Calculated properties

At the DFT (PBEsol) level, Ga2AsBi (I-42d, no. 122) shows a lowest ω_opt(Γ) (< 0 if imaginary) of 42.82 cm-1.
According to DFT (PBEsol), SrPbP (P4/nmm, no. 129) has a crystallographic density Dx of 6.202 g/cc, an average nearest-neighbor distance of 2.698 Å, an a of 4.377 Å, a c-axis lattice parameter of 9.108 Å and a mean distance between the Pb site and its first-shell neighbors of 2.546 Å.
At the rVV10 level, Sn2PtS4Se2 (C2/m, no. 12) (-1% isotropic strain within the (100) plane) shows an atomic volume of 23 Å³/atom.
According to mBEEF, Mg3Ti4Al (P4/mmm) (on the lattice of Mg3Sc4Al) has a net magnetization of 0.8 μB/atom.